Computed values

compound  symmetry  system  method  remark  result  lab value
monoclinic SiP2O7 (silicon pyrophosphate)  P21/c, monoclinic  -  r²SCAN  doubtful: it includes the strain energy of another functional's geometry  E_f -2.4 eV atom⁻¹  -
rhombohedral Sc2InAlO6  R3, rhombohedral  -  SevenNet-l3i5 (machine-learned potential)  -  incompressibility 171 GPa  -
Rh (metallic rhodium)  -  (311)-oriented surface, 11.4 Å thick film  GGA-PBEsol  -  WF 5.0 eV  Rh (Fm-3m): work function 4.9 eV (polycrystal, Richardson fit with A = 100, thermionic emission)
alpha-silicon nitride  P31c, trigonal  C on the N site (site 2 of 4), 1/16 substitution  GGA-PBE  -  cell length a 7.903 Å; length of lattice vector c 5.600 Å; average nearest-neighbor distance at the 3-coordinate dopant site 1.822 Å; relative change in volume per atom 1.151 %  -
IrO2 (iridium dioxide)  -  neutral O vacancy defect in a sheet, 36-atom supercell, O-rich conditions  SevenNet-l3i5 (machine-learned potential)  -  formation energy E_f 3.6 eV  -
Ga2AlNAs2  Imm2  Sn substituting for Ga (next to 4 As), 1 in 10  PET-OMAD-S (machine-learned potential)  -  substitution energy 0.9 eV  -
orthorhombic PbMgS2(010) slab  Pmmn, orthorhombic  14.2 Å thick film  r²SCAN  -  surface energy σ 0.2 J/m²  -
thortveitite-type In2Ge2O7  C2/m  (110) surface, 10.6 Å film  GGA-PBE  -  electron affinity χ 5.9 eV  -
trigonal SnSi4C3Ge2  P3m1, trigonal  neutral C vacancy defect (site 2 of 3), 30-atom cell, chemical potentials of the pure elements  GGA-PBE  -  formation energy E_f 0.0 eV  -
SbAs3N4  -  isolated sheet  SCAN  doubtful  electron affinity χ 3.1 eV  -
Mg5ZnO6  C2/m  -  r²SCAN  -  volume 9 Å³ per atom  -
tetragonal Zr3HfPb4O12  I4mm, tetragonal  -  SevenNet-0 (machine-learned potential)  doubtful: the cell and its end members may not have kept one structure  enthalpy of mixing ΔH_mix from the P4mm end members PbHfO3 and PbZrO3 0.718 meV per atom  -